Simulation summary

[transition-state theory on RPBE//r2SCAN+rVV10] amorphous InGaZnO4 with 6.9×10¹⁴ OH/cm², reaction O-GaEt2* + H2O → O-GaEt(OH)* + C2H6 (co-reactant's ligand exchange; following O-H* + GaEt3 → O-GaEt2* + C2H6; the grafted Ga is bonded to two O of the surface), 1.16 nm² cell (remark: r2SCAN+rVV10 missed its lab check on barriers; a lower path may exist; one patch of a glass that a learned potential made): base-10 logarithm of the per-site rate (s⁻¹, per free site) of barrier crossing from the gas at 1 Torr and 100 °C = -11.2, base-10 logarithm of the per-site rate (s⁻¹, per free site) of barrier crossing from the gas at 1 Torr and 200 °C = -8.5, base-10 logarithm of the per-site rate (s⁻¹, per free site) of barrier crossing from the gas at 1 Torr and 300 °C = -6.8, base-10 logarithm of the per-site rate (s⁻¹, per free site) of barrier crossing from the gas at 1 Torr and 400 °C = -5.5
[r2SCAN ΔSCF on r2SCAN+rVV10 geometries] bare Mo(110), Si atom (in ClSi; bonded to Cl, and to 4 Mo of the surface) of reacted SiCl4 (split into ClSi (on Mo) and 3 × Cl (on Mo)), coverage 0.89 per nm² (remark: its lab check passed, but had no case like this; other products may be lower): Si 2p3/2 core-level binding energy (CLBE, Fermi-level reference, aligned to one measured peak) = 99.11 eV
[ωB97M-V//ωB97X-D3(BJ)] the gas-phase dissociation WCl5(NEtMe)⁺ → WCl5⁺ + NEtMe (remark: not checked against measurements; the ion is at best metastable): 0 K dissociation energy = 2.08 eV
[PBE0-D3(BJ) on r2SCAN+rVV10 geometries] hydrogenated amorphous SiCN with 39 atomic percent hydrogen (simulated as Si36N22C28H54), reaction Si-CH3 + H2S → Si-SH + CH4 of one molecule with one Si-CH3 bond, at one 1.87 Å bond picked for a low transition state, with the attacked Si bonded to 1 N and 3 C, and the leaving C to 3 H and 1 Si at angles of 111°, 111° and 112° to the bond (remark: the same calculation in r2SCAN+rVV10 missed its lab check on reaction energies; the glass is a bond-switching model): reaction energy (relative to the gas-phase molecule and pristine glass, by-product in the gas phase, negative if exothermic) = -0.89 eV
[RPBE//rev-vdW-DF2] rhombohedral aluminum fluoride (remark: not checked against measurements): ΔfG at T = 200 °C, harmonic, referenced to Al(s) + F2(g) at p(F2) = 1 bar = -3.029 eV atom⁻¹, ΔfG at T = 300 °C, harmonic, referenced to Al(s) + F2(g) at p(F2) = 1 bar = -2.963 eV atom⁻¹, ΔfG at T = 400 °C, harmonic, referenced to Al(s) + F2(g) at p(F2) = 1 bar = -2.897 eV atom⁻¹
[r2SCAN with semicore states] amorphous GaZnO_x (Ga/Zn = 5/1), O atom (bonded to 2 Ga and 2 Zn at 1.86 to 2.14 Å), defect-free, quenched sample 1 (remark: such values missed their lab check; a learned potential made the glass): ¹⁷O QCC (C_Q) = -2.11 MHz
[scalar-relativistic Hartree-Fock] two-atom system of uncharged N and V in free space, lowest electronic state found, relative to the separate atoms (remark: not checked against measurements): E_int at R = 0.35 Å = 988.4 eV, E_int at R = 0.4 Å = 716.0 eV, E_int at R = 0.45 Å = 529.8 eV, E_int at R = 0.5 Å = 392.2 eV, E_int at R = 0.6 Å = 212.5 eV, E_int at R = 0.7 Å = 114.2 eV
[B3LYP-D4/C-PCM] second transition state in the aqueous cleavage of the Si-Si bond of Si(OH)3-SiH3 (a cluster model of silicon) by HF, 2 further explicit waters, etchant at 1 mol/L, associative path; at this point: Si-Si breaks and 2 H transfers: length of the Si–Si bond to the leaving group = 3.402 Å, abs(ν_imag) = 101 1/cm
[PBE0-D3(BJ)/SMD//B3LYP-D4] conversion of SiF(CH2SiH3)3 and H2O to SiH3(CH3) and SiF(OH)(CH2SiH3)2 in an aqueous medium, undissociated molecules at 1 mol/L in pure water, no explicit solvent (remark: checked against only a few measurements): reaction free energy at 25 °C = -89.0 kJ mol⁻¹
[rev-vdW-DF2//r2SCAN+rVV10] Al2O3 (amorphous, bare surface), HfCl4 adsorbed on a full inhibitor layer of (dimethylamino)trimethylsilane (bound by SiMe3(NMe2) → SiC4H12N* + CH3*; 0.9 per nm²), 1.11 nm² cell (remark: not checked against measurements; includes a rearrangement of the surface; one patch of a glass that a learned potential made): E_ads of the molecule (negative = bound) = -2.10 eV
[PBEsol] the Σ21 (4-21)[11-2] symmetric tilt grain boundary in rock-salt TaC (remark: not checked against measurements): σGB (grain boundary energy) = 2.723 J/m^2
[HSE06 + Boltzmann transport with a constant relaxation time] intermetallic Zr5Ni4Al (P4/m, tetragonal), r2SCAN structure (remark: the same calculation in r2SCAN missed its lab check on Hall coefficients for a constant mean free path): ordinary RH at 295 K (H ∥ a, low-field limit, negative if electron-like) = 2.69 ×10⁻¹⁰ m³/C, ordinary part of the weak-field Hall coefficient at 295 K for H//c (RH < 0 if electron-like) = 5.33 ×10⁻¹⁰ m³/C, directionally averaged low-field Hall coefficient R0 at T = 295 K = 3.57 ×10⁻¹⁰ m³/C
[rev-vdW-DF2] CH3C overlayer on CsCl-structured RuSi(110) with both Ru and Si exposed, 0.97 nm² cell (remark: not checked against measurements): average formation energy per adsorbate at a coverage of 1.0 nm⁻², relative to gas-phase CH4 and H2 = 1.90 eV, average formation energy per adsorbate at a coverage of 2.1 nm⁻², relative to gas-phase CH4 and H2 = 1.88 eV, average formation energy per adsorbate at a coverage of 3.1 nm⁻², relative to gas-phase CH4 and H2 = 1.91 eV, average formation energy per adsorbate at a coverage of 6.2 nm⁻², relative to gas-phase CH4 and H2 = 1.98 eV, average formation energy per adsorbate at a coverage of 7.2 nm⁻², relative to gas-phase CH4 and H2 = 2.01 eV, average formation energy per adsorbate at a coverage of 8.2 nm⁻², relative to gas-phase CH4 and H2 = 2.13 eV
[PBEsol (partly with r2SCAN force constants) + T-matrix and Boltzmann transport] zinc-blende GaSb (F-43m), Si on Ga's site, charge +1, no free-carrier scattering, 1e20 defects/cm³ (remark: the same calculation in r2SCAN missed its lab check on dopants that give free carriers; the defect's scattering is probably a little low; the host's gap nearly or wholly closes in this functional): avg. phonon-defect relaxation rate 1/τ_def (f = 0.5 THz) = 0.013 ns⁻¹, avg. phonon-defect relaxation rate 1/τ_def (f = 1 THz) = 0.35 ns⁻¹, avg. phonon-defect relaxation rate 1/τ_def (f = 1.5 THz) = 11 ns⁻¹, avg. phonon-defect relaxation rate 1/τ_def (f = 2 THz) = 28 ns⁻¹, avg. phonon-defect relaxation rate 1/τ_def (f = 3 THz) = 0.48 ns⁻¹
[HSE06] alpha-quartz silica (P3_221, trigonal), nearest-neighbor C_O–C_O pair, charge -1, spin 1/2, about C1 symmetry, nucleus: Si with 3 O at 1.63 to 1.66 Å and 1 C at 1.80 Å, 2.83 Å from the atom with the most spin (remark: the isotropic part lacks core polarization): isotropic ²⁹Si hyperfine parameter A_iso = 26.2 MHz, anisotropic ²⁹Si hyperfine constant b (A∥ = a + 2b) = -2.72 MHz
[HSE06 on r2SCAN geometries] amorphous Ga-Zn oxide (Ga:Zn = 1:2), O atom (bonded to 1 Ga and 2 Zn; 3.62 Å from the defect) at an O vacancy (charge +2; the missing O was bonded to 4 Zn; nearest metals Zn at 2.2 Å, Zn at 2.6 Å, Zn at 3.0 Å, Ga at 3.1 Å and Zn at 3.2 Å) (remark: such values missed their lab check; a learned potential made the glass): ¹⁷O QCC (C_Q) = 4.55 MHz
[LDA] HfO2 doped with 6.25% W (cation-site basis) in the polar orthorhombic Pca2_1 phase, with 3.12% cation vacancies (cation-site basis) as charge compensation, stress-free, one quasi-random Hf29W2O64 cell: average clamped static dielectric constant = 21.9, ε11^S (static, a = long axis) = 20.2, constant-strain static dielectric constant, b-axis component = 23.4, static dielectric tensor component ε33 at fixed strain, with 3 along the polar axis c = 22.0
[HSE06 on r2SCAN geometries] amorphous InZnO_x (In/Zn = 5/1), In atom (bonded to 4 O at 2.04 to 2.09 Å), defect-free, quenched sample 1 (remark: such values missed their lab check, which had only other elements; a learned potential made the glass): ¹¹⁵In NMR quadrupolar coupling parameter C_Q = 178 MHz
[PBEsol] rhodium (Fm-3m, cubic), Re solute substituting for Rh at the 60° dislocation with Burgers vector 1/2⟨110⟩, Burgers vector 1/2⟨110⟩, line along ⟨110⟩, glide plane (111), one defect per 8.0 Å of line: distance between Re and its closest neighboring atom in the bulk = 2.64 Å, q_Löwdin(Re), bulk = 0.28 e
[r2SCAN+rVV10] Y/Mo co-substituted Pca2₁ ZrO2 (Y on 12.5% of cation sites, Mo on 6.25% of cation sites), stress-free, one quasi-random Zr26Y4Mo2O64 cell, uniform polarization reversal with oxygen crossing the cation planes, through Pbcm (remark: this method missed its lab check; real films switch at far lower fields): forward-switching intrinsic Ec, from the steepest gradient of the energy–polarization path = 15.4 MV/cm, ideal coercive field from the steepest point of the switching energy profile, backward = 15.6 MV/cm
[r2SCAN+rVV10] amorphous HfO2 with 6.7 OH per 100 Å² of surface, reaction [C5H7O2]* + MoCl5 → Cl* + [C5H7O2]MoCl4* at a full inhibitor layer of acetylacetone (enol) (bound by Hacac + OH* → C5H7O2* + H2O; 3.3 per nm²), less one molecule per cell,, 1.19 nm² cell (remark: not checked against measurements; its electronic state is in doubt; one patch of a glass that a learned potential made): transition-state level, with the zero of energy at the separated reactants = 0.19 eV, activation barrier from the adsorbed state = 1.01 eV
[optB88-vdW//r2SCAN+rVV10] bare W(110) surface, reaction Mo(cht)(CO)3 → Mo(cht)(CO)2* + CO* (Mo(cht)(CO)3 = tricarbonyl(cycloheptatriene)molybdenum) at a full inhibitor layer of bis(dimethylamino)dimethylsilane (bound by SiMe2(NMe2)2 → SiC4H12N* + C2H6N*; 1.3 per nm²), 1.48 nm² cell (remark: not checked against measurements; a spectator ligand has slipped on or left its metal; the inhibitors move aside, over an unknown barrier): reaction energy to the adsorbed products, relative to the separated reactants = -1.91 eV
[LAK on r2SCAN geometries] non-crystalline In–Ga–Zn oxide with [In]:[Ga]:[Zn] = 10:1:1, O atom (bonded to 3 In at 2.07 to 2.08 Å), defect-free, quenched sample 2 (remark: such values missed their lab check; a learned potential made the glass): ¹⁷O QCC (C_Q) = 5.26 MHz
[PBE0-D3(BJ) on r2SCAN+rVV10 geometries] x = 1.5 composition of a-SiOₓ modeled by Si44O66, reaction Si-Si + H2O → Si-OH + H-Si of one molecule with one Si-Si bond, at one 2.41 Å bond picked for a low transition state, with the attacked Si bonded to 2 O and 2 Si, and the leaving Si to 4 Si at angles of 97°, 118° and 121° to the bond (remark: barely checked against measurements; the glass is a bond-switching model; probably about 0.2 eV too low, to judge by coupled cluster on molecules): barrier height ΔE‡ relative to the infinitely separated molecule and glass = 1.29 eV, E_act with respect to the molecule's most favorable state next to the bond = 1.26 eV
[B3LYP-D4/C-PCM with no outer waters] neutral complex [ReO2F3(HF)] in water, distorted octahedral, singlet: minimum bond length r_min(Re–F) = 1.875 Å, longest Re–F bond distance = 1.913 Å, bond length from Re to HF = 2.532 Å, shortest bond length from Re to oxo = 1.673 Å, longest bond length from Re to oxo = 1.691 Å
[r2SCAN] asymmetric 40.5° grain boundary (5 -14 3)/(-5 -13 6) (Σ23) in bcc Ta: largest Voronoi-vertex distance to the nearest nucleus = 2.22 Å
[scalar-relativistic r2SCAN] two-atom system of uncharged Cr and W in free space, lowest electronic state found, spin-unrestricted: net number of unpaired spins at a separation of 1.4 Å = 0.00, net number of unpaired spins at a separation of 1.5 Å = 0.00, net number of unpaired spins at a separation of 1.6 Å = 0.00
[DD-r2SCAN] monoclinic ZrO2 (P21/c), interstitial H next to interstitial H, in its lowest form at each charge (remark: the pair may not be bound; not checked against measurements): algebraically smallest eigenvalue of Pij, the elastic dipole tensor, in the +2 charge state with EF at the valence-band edge (positive if the crystal expands) = -5.0 eV, middle of the three eigenvalues of the elastic dipole P, charge state q = +2, Fermi level pinned at the VBM, P > 0 for expansion = 0.7 eV, P_max(q = +2, EF = E_VBM), largest eigenvalue of the elastic dipole tensor (positive = expansion) = 11.4 eV
[rev-vdW-DF2//r2SCAN+rVV10] hydroxylated (110) face of rutile SnO2 with 4.7 terminal OH and 4.7 bridging OH per nm², reaction O-H* + O-Sn(NMe2)3* → (O)2Sn(NMe2)2* + HNMe2 (later ligand exchange; following O-H* + Sn(NMe2)4 → O-Sn(NMe2)3* + HNMe2; the grafted Sn is bonded to one O and one OH of the surface), 1.29 nm² cell (remark: not checked against measurements; other bonds change too; sensitive to the slab's thickness): E_rxn to fully separated products = 0.67 eV, energy change of reaction up to the adsorbed products = -0.14 eV, E_des of the gaseous product = 0.80 eV
[PBEsol ΔSCF on r2SCAN+rVV10 geometries] bare RuAl(110), C atom (in CH3Si; bonded to 3 H and Si) of reacted SiMeCl3 (split into CH3Si (on Al and Ru) and 3 × Cl (on Al and Ru)), coverage 1.00 per nm² (remark: its lab check passed, but had no case like this; other products may be lower): C 1s core-level binding energy (CLBE, Fermi-level reference, aligned to one measured peak) = 284.36 eV
[LDA] perovskite SrTiO3 with 1 Sr replaced by La and 1 Ti by Al in a supercell of 4 formula units, lowest arrangement found, (001) film at 0% biaxial strain, space group P1, pseudocubic axes a ≤ b, single domain at 0 K and fixed strain (remark: the same calculation in r2SCAN+rVV10 missed its lab check; for one orientation of the dopants; the cell is polar, so this may be a frozen ferroelectric's response; omits the quantum motion that keeps real SrTiO3 non-polar): effective dielectric constant perpendicular to the film plane over a ±1 MV/cm field range = 53.8, change in out-of-plane polarization from 0 to 1 MV/cm, for the stiffer sign of the field = 4.61 μC/cm2, out-of-plane energy storage density at 1 MV/cm (stiffer polarity) = 2.28 J/cm³
[scalar-relativistic CCSD(T)] two-atom system of uncharged He and Pd in free space, lowest electronic state found, relative to the separate atoms (remark: not checked against measurements): E_int at R = 0.7 Å = 65.07 eV, E_int at R = 0.8 Å = 38.91 eV, E_int at R = 0.9 Å = 23.51 eV, E_int at R = 1 Å = 14.14 eV, E_int at R = 1.1 Å = 8.393 eV, E_int at R = 1.2 Å = 4.885 eV